First-principles data

compound  space group  case  method  remark  result
Li₄BaSrO₄  C2/m  -  r2SCAN meta-GGA  doubtful: it includes the strain energy of another functional's geometry  mixing energy relative to Li₂SrO₂ and Li₂BaO₂ in the P3̄m1 structure 12.35 meV atom⁻¹
Sc₅Al₃N₈  R3̄m  C_N (site 3 of 4), 12.5% C  r2SCAN meta-GGA  -  theoretical HOMO-LUMO gap 0.000 eV
Sr₂Ni₃  P3̄m1  -  MACE-MPA-0 (machine-learned potential)  -  E_f -0.07 eV per atom
HfTa4C5  I4/m  F substituting for C (next to 2 Hf and 4 Ta), 1 in 15  r2SCAN meta-GGA  -  unit-cell parameter a 7.153 Å; unit cell dimension c 4.488 Å; average nearest-neighbor distance at the 6-coordinate dopant site 2.445 Å; change in average atomic volume 1.319 %